Calculated properties

Formula, Symmetry, Case, Method, Remark, Result
4H-SiC, -, "C vacancy, 4H, hexagonal carbon site, +2 charge state, electron-phonon scattering neglected, isotropic average", HSE06 (partly with r2SCAN force constants) + T-matrix and Boltzmann transport, "the same calculation in r2SCAN missed its lab check on dopants that give free carriers; the defect's scattering is probably a little low; rough, as it's largely extrapolated to long waves; from a small supercell, whose images affect the defect strongly; a lower structure may have been missed; this charge state may not be the stable one", κ_L at 300 K with 1 × 10²¹ defects/cm³ 74.7 W m⁻¹ K⁻¹
cubic C, Fd3̄m, "zinc substitutional (ZnC), q = -2, no scattering by free electrons or holes", PBEsol (partly with r2SCAN force constants) + T-matrix and Boltzmann transport, "the same calculation in r2SCAN missed its lab check on dopants that give free carriers; rough, as it's largely extrapolated to long waves; from a small supercell, whose images affect the defect strongly", κ_L at 300 K with 1 × 10²¹ defects/cm³ 170 W m⁻¹ K⁻¹
MgO, Fm-3m, "K on Mg's site, charge -1, no free-carrier scattering, 1e20 defects/cm³", r2SCAN + T-matrix and Boltzmann transport, this method missed its lab check on dopants that give free carriers; the defect's scattering is probably a little low, phonon thermal conductivity k_ph at 300 K for a Casimir length of 20 nm 16.4 W m⁻¹ K⁻¹; phonon thermal conductivity k_ph at 300 K for a Casimir length of 100 nm 25.5 W m⁻¹ K⁻¹; phonon thermal conductivity k_ph at 300 K for a Casimir length of 1000 nm 34.3 W m⁻¹ K⁻¹
alpha-Al2O3, R-3c, "V on Al's site, charge -1, 3 unpaired electrons, no free-carrier scattering, 1e20 defects/cm³, averaged over directions", HSE06 (partly with r2SCAN force constants) + T-matrix and Boltzmann transport, the same calculation in r2SCAN missed its lab check on dopants that give free carriers; the defect's scattering is probably a little low; leaves out scattering by the defect's spin or reorientation, phonon thermal conductivity at 300 K with defect-induced force-constant changes but no mass difference 34.7 W m⁻¹ K⁻¹
c-BP, -, "copper interstitial (Cuᵢ), q = +1, no scattering by free electrons or holes", PBEsol (partly with r2SCAN force constants) + T-matrix and Boltzmann transport, the same calculation in r2SCAN missed its lab check on dopants that give free carriers, "lattice contribution to the thermal conductivity at 300 K with 1 × 10¹⁷ defects per cm³ 489 W m⁻¹ K⁻¹; κ_L at 300 K with 1 × 10¹⁸ defects/cm³ 456 W m⁻¹ K⁻¹; κ_lat(300 K) at a defect concentration of 1×10¹⁹ cm⁻³ 356 W m⁻¹ K⁻¹; κ_ph (T = 300 K, N_def = 1 × 10²⁰ cm⁻³) 181 W m⁻¹ K⁻¹; κ_L at 300 K with 1 × 10²¹ defects/cm³ 58.0 W m⁻¹ K⁻¹"
AlAs, -, "ruthenium-for-aluminum substitution (RuAl), q = +1, no scattering by free electrons or holes", r2SCAN + T-matrix and Boltzmann transport, this method missed its lab check on dopants that give free carriers; the defect's scattering is probably a little low, "lattice contribution to the thermal conductivity at 300 K with 1 × 10¹⁷ defects per cm³ 100 W m⁻¹ K⁻¹; κ_L at 300 K with 1 × 10¹⁸ defects/cm³ 98.4 W m⁻¹ K⁻¹; κ_lat(300 K) at a defect concentration of 1×10¹⁹ cm⁻³ 84.0 W m⁻¹ K⁻¹; κ_ph (T = 300 K, N_def = 1 × 10²⁰ cm⁻³) 44.9 W m⁻¹ K⁻¹; κ_L at 300 K with 1 × 10²¹ defects/cm³ 16.8 W m⁻¹ K⁻¹"
ZnInGaO4, R3m, "interstitial Li, ordered model, charge +1, no free-carrier scattering, 1e20 defects/cm³", r2SCAN + T-matrix and Boltzmann transport, "this method missed its lab check on dopants that give free carriers; the defect's scattering is probably a little low; the real, disordered material conducts heat much less well", phonon thermal conductivity normal to the c-axis at 300 K 23.3 W m⁻¹ K⁻¹; phonon thermal conductivity parallel to the c-axis at T = 300 K 18.3 W m⁻¹ K⁻¹
zinc-blende GeSi, F-43m, "Y on Si's site, ordered model, charge +1, Y relaxed off the site, no free-carrier scattering", r2SCAN + T-matrix and Boltzmann transport, "this method missed its lab check on dopants that give free carriers; rough, as its electronic state depends on the k-points; the real, disordered material conducts heat much less well; sensitive to a small gap between the defect's levels", "lattice contribution to the thermal conductivity at 300 K with 1 × 10¹⁷ defects per cm³ 126 W m⁻¹ K⁻¹; κ_L at 300 K with 1 × 10¹⁸ defects/cm³ 116 W m⁻¹ K⁻¹; κ_lat(300 K) at a defect concentration of 1×10¹⁹ cm⁻³ 76.5 W m⁻¹ K⁻¹; κ_ph (T = 300 K, N_def = 1 × 10²⁰ cm⁻³) 29.9 W m⁻¹ K⁻¹"
cubic BAs, F4̄3m, "phosphorus-for-boron substitution (PB), defect charge +1, spin moment 1 μ_B, phonon-electron scattering not included", PBEsol (partly with r2SCAN force constants) + T-matrix and Boltzmann transport, "the same calculation in r2SCAN missed its lab check on dopants that give free carriers; leaves out scattering by the defect's spin or reorientation; rough, as its electronic state depends on the k-points", "lattice contribution to the thermal conductivity at 300 K with 1 × 10¹⁷ defects per cm³ 1230 W m⁻¹ K⁻¹; κ_L at 300 K with 1 × 10¹⁸ defects/cm³ 1070 W m⁻¹ K⁻¹; κ_lat(300 K) at a defect concentration of 1×10¹⁹ cm⁻³ 517 W m⁻¹ K⁻¹; κ_ph (T = 300 K, N_def = 1 × 10²⁰ cm⁻³) 137 W m⁻¹ K⁻¹"
AlN, -, "zinc interstitial (Znᵢ), electrically neutral, 1x10^20 defects/cc", PBEsol (partly with r2SCAN force constants) + T-matrix and Boltzmann transport, the same calculation in r2SCAN missed its lab check, phonon thermal conductivity normal to the c-axis at 300 K 107 W m⁻¹ K⁻¹; phonon thermal conductivity parallel to the c-axis at T = 300 K 95.8 W m⁻¹ K⁻¹
beta-Si₃N₄, P6₃/m, "niobium-for-silicon substitution (NbSi), direction-averaged, defect charge +1, carrier-phonon scattering not included", HSE06 (partly with r2SCAN force constants) + T-matrix and Boltzmann transport, the same calculation in r2SCAN missed its lab check on dopants that give free carriers; the defect's scattering is probably a little low; may not be converged in the phonon mesh; this method makes the pure crystal's conductivity far too high, "lattice contribution to the thermal conductivity at 300 K with 1 × 10¹⁷ defects per cm³ 203 W m⁻¹ K⁻¹; κ_L at 300 K with 1 × 10¹⁸ defects/cm³ 196 W m⁻¹ K⁻¹; κ_lat(300 K) at a defect concentration of 1×10¹⁹ cm⁻³ 156 W m⁻¹ K⁻¹; κ_ph (T = 300 K, N_def = 1 × 10²⁰ cm⁻³) 76.5 W m⁻¹ K⁻¹"
GaN, -, "iridium-for-gallium substitution (IrGa), charge +2, defect conc. 1E20 cm-3, w/o free-carrier scattering", HSE06 (partly with r2SCAN force constants) + T-matrix and Boltzmann transport, "the same calculation in r2SCAN missed its lab check on dopants that give free carriers; the defect's scattering is probably a little low; from a small supercell, whose images affect the defect strongly", phonon thermal conductivity normal to the c-axis at 300 K 89.5 W m⁻¹ K⁻¹; phonon thermal conductivity parallel to the c-axis at T = 300 K 82.4 W m⁻¹ K⁻¹
zinc-blende InAs, F-43m, "N on As's site, neutral, 1e20 defects/cm³", PBEsol (partly with r2SCAN force constants) + T-matrix and Boltzmann transport, the same calculation in r2SCAN missed its lab check; the host's gap nearly or wholly closes in this functional, phonon thermal conductivity k_ph at 300 K for a Casimir length of 20 nm 2.67 W m⁻¹ K⁻¹; phonon thermal conductivity k_ph at 300 K for a Casimir length of 100 nm 5.35 W m⁻¹ K⁻¹; phonon thermal conductivity k_ph at 300 K for a Casimir length of 1000 nm 10.3 W m⁻¹ K⁻¹
InP, -, "molybdenum-for-indium substitution (MoIn), q = +1, S = 2/2, without phonon–carrier scattering, n_def = 1×10²⁰ cm⁻³", HSE06 (partly with r2SCAN force constants) + T-matrix and Boltzmann transport, the same calculation in r2SCAN missed its lab check on dopants that give free carriers; the defect's scattering is probably a little low; leaves out scattering by the defect's spin or reorientation, phonon thermal conductivity at 300 K with defect-induced force-constant changes but no mass difference 42.5 W m⁻¹ K⁻¹
monoclinic HfO₂, -, "O vacancy, 4-fold coordinated O site, defect charge +2, isotropic average, scattering by free carriers not included", HSE06 (partly with r2SCAN force constants) + T-matrix and Boltzmann transport, the same calculation in r2SCAN missed its lab check on dopants that give free carriers; the defect's scattering is probably a little low; the host's anharmonic force constants fit less well than usual; a lower structure may have been missed; this charge state may not be the stable one, "lattice contribution to the thermal conductivity at 300 K with 1 × 10¹⁷ defects per cm³ 13.1 W m⁻¹ K⁻¹; κ_L at 300 K with 1 × 10¹⁸ defects/cm³ 13.0 W m⁻¹ K⁻¹; κ_lat(300 K) at a defect concentration of 1×10¹⁹ cm⁻³ 12.6 W m⁻¹ K⁻¹; κ_ph (T = 300 K, N_def = 1 × 10²⁰ cm⁻³) 10.1 W m⁻¹ K⁻¹; κ_L at 300 K with 1 × 10²¹ defects/cm³ 5.21 W m⁻¹ K⁻¹"
bixbyite In2O3, Ia-3, "Al on In's site, S6-symmetric In site, charge +2, no free-carrier scattering, 1e20 defects/cm³", r2SCAN + T-matrix and Boltzmann transport, this method missed its lab check on dopants that give free carriers, lattice thermal conductivity at 300 K with defect scattering from the mass difference only 12.9 W m⁻¹ K⁻¹